DFT results

We ran PET-MAD-S 1.6 (machine-learned potential) on CsKSb3 (Fmmm) and found that its shear modulus (VRH average) is 5.53 GPa, its VRH Young's modulus is 14.12 GPa, its Voigt-Reuss-Hill Poisson ratio ν_VRH is 0.277, its polycrystalline P-wave velocity is 2.116 km/s, its shear sound speed (polycrystalline) is 1.176 km/s and its Debye temperature from elastic constants is 109.9 K. When MnB2SiO6 (R-3) is calculated with HSE06 hybrid DFT, the largest atomic spin magnetic moment is 4.631 μB. We ran DFT-LDA on Nb5In3 (Cmmm) and found that its D(E) averaged from about 0.2 eV below to about 0.2 eV above E_F is 0.644 states/eV per atom. We ran SevenNet-0 (machine-learned potential) on Ta2Co9Ni (P4/mmm) and found that its incompressibility is 207 GPa. When CrRhPtPd (P4mm) (-3% isotropic strain within the (100) plane) is calculated with HSE06 hybrid DFT, the D(E) averaged from about 0.4 eV below to about 0.4 eV above E_F is 0.544 states/eV per atom and the largest atomic spin magnetic moment is 3.104 μB. We ran r2SCAN meta-GGA on GeSn6C (R3m) (8 GPa) and found that its lattice constant a is 4.121 Å, its cell parameter along the c axis is 42.32 Å, its density ρ is 6.378 g/cc, its mean nearest-neighbour distance is 2.493 Å, its minimum distance from C to its nearest neighbors is 2.134 Å and its longest center-to-vertex distance in the C coordination polyhedron is 2.134 Å. When CSe2 (Pbcn) is calculated with vdW-DF2, the cell volume per atom is 32.3 Å^3/atom. When BaCaMnO4 (I4mm) (+1.5% uniaxial deformation along [001], cell otherwise fixed) is calculated with GGA-PBEsol (remark: doubtful), the electron effective mass m* is 0.40 m₀. When CaMnPH (P6_3mc) is calculated with SevenNet-l3i5 (machine-learned potential) (remark: not the ground state), the wavenumber of the lowest-lying optical phonon at the Brillouin zone centre (negative if imaginary) is 85.28 1/cm. We ran r2SCAN meta-GGA on CrFe3 (Pmmn) and found that its wavenumber of the lowest-lying optical phonon at the Brillouin zone centre (negative if imaginary) is 160.6 1/cm. We ran r2SCAN meta-GGA on BaBi2Sc2O7 (R32) and found that its harmonic average of the effective mass of holes over crystal directions is 2.850 m₀. We ran r2SCAN meta-GGA on Ag7Pb3 (C2/m) (at 5 GPa) and found that its longest center-to-vertex distance in the Ag coordination polyhedron is 3.195 Å and its dilatation ΔV/V is -5.844 %. We ran GGA-PBEsol on Fr2NiH4 (I4/mmm) (4.5 GPa) and found that its electron effective mass m* is 0.40 m₀. When ordered Hf0.5Ti0.5Cr2 (Pmma) (-1.5% [100] uniaxial strain) is calculated with r2SCAN meta-GGA, the lattice constant a is 4.839 Å, the b lattice parameter is 4.922 Å, the cell parameter along the c axis is 6.989 Å, the density ρ is 8.666 g/cc, the mean nearest-neighbour distance is 2.565 Å and the minimum distance from Hf to its nearest neighbors is 2.861 Å. When Zr5C4O (R-3m) is calculated with SevenNet-l3i5 (machine-learned potential) (remark: without LO-TO splitting), the maximum zone-center phonon frequency (no LO-TO splitting) is 607 1/cm. When TaNi6Cd (P4/mmm) is calculated with PET-OMat-S (machine-learned potential), the elastic constant C44 is 98.46 GPa, the Voigt-Reuss-Hill Poisson ratio ν_VRH is 0.306, the polycrystalline P-wave velocity is 5.113 km/s, the shear sound speed (polycrystalline) is 2.705 km/s and the Debye temperature from elastic constants is 387.0 K.